According to HSE06, B on Al's site next to Be on Al's site in wurtzite AlN [P63mc] (charge 0, spin 1/2, about C1 symmetry, nucleus: Be with 3 N at 1.70 to 1.71 Å, part of the defect, 2.74 Å from the atom with the most spin) has a net p spin on the atom (in its PAW sphere) of -0.001 electrons. At the LAK on r2SCAN geometries level, an O atom (bonded to 3 In and 1 Zn; 3.59 Å from the defect) at an O vacancy holding one H (charge +1; as H on metal; the missing O was bonded to 3 In and 1 Zn; nearest metals Zn at 2.0 Å, In at 2.1 Å, In at 2.2 Å, In at 2.8 Å and In at 3.5 Å) in a-InZnO (In:Zn = 2:1) (remark: such values missed their lab check; a learned potential made the glass; the sign means little, as η is near 1) shows a quadrupole coupling C_Q of ¹⁷O of 2.66 MHz. According to rev-vdW-DF2, the reaction AlH3(N(CH3)3)* → AlH3* + N(CH3)3* on Mo(110) precovered with 2.9 (CH3)3CN per nm² (surface cell area 1.75 nm²) (remark: this method missed its lab check on clean surfaces' barriers; the clean surface was searched harder than the layer; only an estimate, as no saddle converged; the clean surface's cell may differ in width) has an energy of the transition state less that on the clean surface, both relative to the gas of 0.72 eV. At the r2SCAN on r2SCAN+rVV10 geometries level, an N atom (bonded to 2 C, and to La of the surface) of intact adsorbed pyridine on hexagonal La2O3(0001) hydroxylated to 10.0 OH groups/nm² (at a coverage of 0.83/nm²) (remark: one of several forms of this termination; the surface is metastable, as it has a lower form; a little less sure, as it converged slowly) shows a Bader charge of N (with the core hole, counting its charge) of -1.18 e and an adsorbate's gain of Bader electrons with the core hole (which overstates the charge transfer) of 0.14. According to r2SCAN, zinc-site silver adjacent to oxygen-site nitrogen in zincite (ZnO) (most stable configuration of each charge state) (remark: not checked against measurements) has a relaxation volume (charge -1, Fermi level at the valence band top) of 6.9 Å³, a relaxation volume (charge -1, Fermi level at the conduction band bottom) of 5.2 Å³, a slope of the formation energy with tensile biaxial strain in the (001) plane (charge -1, Fermi level at the valence band top) of -96 meV/% and a slope of the formation energy with tensile strain under uniaxial stress along [100] (charge -1, Fermi level at the valence band top) of -25 meV/%. At the binary-encounter-Bethe (BEB) theory on G0W0 levels//ωB97X-D3(BJ) level, gaseous CoCp(CO)(thf) (name: carbonyl(cyclopentadienyl)(tetrahydrofuran)cobalt) (remark: not checked against measurements; a ground state's spin is unsure) shows a total electron-impact ionization cross section at 8 eV of 0.353 Å², a total electron-impact ionization cross section at 10 eV of 1.30 Å², a total electron-impact ionization cross section at 12 eV of 2.40 Å², a total electron-impact ionization cross section at 15 eV of 5.20 Å², a total electron-impact ionization cross section at 20 eV of 11.4 Å² and a total electron-impact ionization cross section at 30 eV of 21.2 Å². According to HSE06, gallium-site iron adjacent to gallium-site zinc in monoclinic Ga2O3 (charge +2, spin 3, on the Ga site with 4 O at a mean 1.84 Å and the Ga site with 6 O at a mean 2.00 Å, about C1 symmetry, nucleus: O with 2 Ga at 1.91 to 2.05 Å and 1 Zn at 2.00 Å, 4.7 Å from the atom with the most spin) (remark: the ground state is unsure) has a principal ¹⁷O hyperfine value (smallest in size) of 7.37 MHz, a principal ¹⁷O hyperfine value (middle in size) of 7.47 MHz, a principal ¹⁷O hyperfine value (largest in size) of -49.1 MHz and a core-polarization part of the isotropic ¹⁷O hyperfine coupling of 16.2 MHz. At the r2SCAN on r2SCAN+rVV10 geometries level, a P atom (in Cl2P; bonded to 2 Cl, and to Si of the surface) of reacted PCl3 (split into Cl2P (on Si) and Cl (on Si)) on (OH + H)/Si(100)-(2×1) (one pair per dimer, all OH on one side of the row) (at a coverage of 0.85/nm²) (remark: the surface is metastable, as it has a lower form; other products may be lower) shows a Bader charge of P (ground state) of 0.57 e. At the PW6B95-D3(BJ)//ωB97X-D3(BJ) level, the reactant complex (RC) for the ligand-exchange reaction SiH3F + BH3 → SiH4 + BH2F in the gas phase (multiplicity = 1) (remark: not checked against measurements) shows an enthalpy at 298 K relative to the separated reactants of -74.0 kJ/mol. At the harmonic transition-state theory on RPBE//rev-vdW-DF2 level, the reaction AlH(CH3)2* → AlH(CH3)* + CH3* on Al/Sc-terminated Al3Sc(111) precovered with 4.3 N(CH3)2 per nm² (1.16 nm² cell) (remark: the layer rearranges into a higher form than its reference, and a lower one may exist; the barrier may be far too high, as the path may not begin at the reactant's lowest pose; the surface itself rearranges) shows a log10 of the backward rate constant in s⁻¹ (300 °C, per site at unit coverages) of -4.6. At the r2SCAN level, an In atom (bonded to 6 O; 3.78 Å from the defect) at an O vacancy (charge +2; the missing O was bonded to 2 In and 1 Ga; nearest metals Ga at 2.1 Å, In at 2.2 Å, In at 2.3 Å, In at 3.2 Å and Zn at 3.3 Å) in amorphous In-Ga-Zn-O (In:Ga:Zn = 3:1:1) (remark: such values missed their lab check, which had only other elements; a learned potential made the glass; includes a lasting rearrangement of the glass; the sign means little, as η is near 1) shows a quadrupole coupling C_Q of ¹¹⁵In of 100 MHz and a field-gradient asymmetry η of 0.92. According to r2SCAN, a Zn atom (bonded to 4 O; 3.49 Å from the defect) at interstitial H (charge -1; as H on metal; nearest metals Zn at 1.6 Å, Zn at 1.7 Å, Zn at 3.1 Å, Zn at 3.5 Å and Ga at 3.5 Å) in a-GaZnO (Ga:Zn = 1:5) (remark: not checked against measurements; a learned potential made the glass; usually not the lowest form at this charge; includes a lasting rearrangement of the glass; without the cell's charged background, about 0.2 eV higher per unit of positive charge; with the core hole its sign may differ) has an initial-state Zn 1s binding-energy shift (relative to its element's mean in the defect-free film) of -0.35 eV and an initial-state Zn 1s binding-energy shift (relative to the same atom without the defect) of -0.01 eV.